## LiBi [Pm-3m, #221]
TPSS results
calculated band gap: 0.00 eV
measured: LiBi (α, L1_0, P4/mmm): band gap 0 eV (a metal, no gap)

## C3H5As3O8 [Cmc21]
HSE06+D3(BJ) results
calculated band gap: 3.85 eV

## TaW4MoN6 [P-6m2], +3% biaxial strain in the (11-20) plane, other dimensions held
DFT-PBEsol results
calculated band gap: 0.00 eV

## Co4PtPd3 [R3m, #160]
DFT-r2SCAN results
calculated band gap: 0.00 eV

## AuAgPd2In [R3m], on the lattice of AuAgCu2In
DFT-r2SCAN results
calculated band gap: 0.00 eV

## dicobalt germanide (Co2Ge) [Pnma, #62], spin-unpolarized
HSE12s results
calculated band gap: 0.00 eV
measured: Co2Ge (hexagonal, P63/mmc): band gap 0 eV (metallic, no gap)

## NiSi2 [Fm-3m], +1.5% biaxial strain in the (001) plane, other dimensions held
rSCAN results
calculated band gap: 0.00 eV

## VWHf2C4 [R-3m, #166]
PBEsol+DMFT results
calculated band gap: 0.00 eV

## CsRbV2N4 [F-43m, #216]
DFT-HSE06 results
calculated band gap: 1.27 eV

## ordered Ru2Si1.5Ge1.5 [C222, #21]
GLLB-SC results
calculated band gap: 0.21 eV

## Heusler LuNi2Sn [Fm-3m], on the lattice of UNi2Sn
rSCAN results
calculated band gap: 0.00 eV

## Ti2SiGeO8 [I-4m2]
SCAN+rVV10 results
calculated band gap: 3.14 eV

## C2H3P [Cmc2_1, #36], at the lattice parameters of C2H3As
RS-DDH+SOC results
calculated band gap: 6.47 eV

## Fe6AlGe [P-6m2, #187], FM spin arrangement
DFT-HSE06 results
calculated band gap: 0.00 eV

## HfTiS3Se [Cm, #8], strained +3.6% in shear between [001] and [010]
GW (G0W0@HSE06) results
calculated band gap: 1.11 eV

## YCuSi [P4/nmm, #129], at 6 GPa
AM05 results
calculated band gap: 0.00 eV